First-principles data

An O atom (bonded to 1 In and 2 Ga; 2.78 Å from the defect) at an O vacancy holding one H (charge +1; as H on metal; the missing O was bonded to 2 Ga and 1 Zn; nearest metals Ga at 1.7 Å, Ga at 1.9 Å, Zn at 2.3 Å, Ga at 3.6 Å and In at 3.8 Å) in amorphous InGaZnO4 of low density (4.75 g/cm³) was studied in HSE06 on r²SCAN geometries (remark: such values missed their lab check; a learned potential made the glass), where its quadrupole coupling C_Q of ¹⁷O equals 5.86 MHz.